Calculated properties

Compound, System, Method, Remark, Energy of the final state relative to the neutral passivated site alone and HF in the gas [eV]
Ge dangling bond back-bonded to two Ge and one O near the HfO₂/Ge(001) interface, "0.4 Å into the Ge from interface 2, the lower (001) face of Ge against HfO2, total charge 0, reaction: among the atoms of Ge-H + HF, a step that breaks Ge-H, O-Hf, Hf-O, O-H and Hf-F and forms Ge-F, Hf-O and H-H", r2SCAN, one path at one site in one model; an end point may not be fully relaxed; may include a change elsewhere in the stack; not checked against measurements, -0.06